DFT results

orthorhombic LaAuOSe (001) (Cmme), top layer a half-occupied layer of Au, then Se by r²SCAN => outer atoms move out from slab middle (Au) -1.17 Å
monoclinic Ba$_2$LaTaO$_6$ (C2/m), hole trapped by its own lattice distortion by r²SCAN => trapping energy 0.68 eV, level above valence band 2.08 eV, distortion energy 1.40 eV
gallium nitride, substitutional carbon on the nitrogen site adjacent to substitutional calcium on the gallium site by HSE (remark: shallow levels aren't counted) => lowest stable charge -2 e
hexagonal cadmium selenide (P6$_3$mc), substitutional arsenic on the selenium site, Wyck. 2a, frac. coords. 0 0 0.19 by HSE (remark: further charges may be stable) => transition level above valence band (+2/+1) 0.04 eV, transition level below conduction band (+2/+1) 1.51 eV, transition level above valence band (+1/0) 0.26 eV, transition level below conduction band (+1/0) 1.30 eV, transition level above valence band (0/-1) 0.70 eV, transition level below conduction band (0/-1) 0.85 eV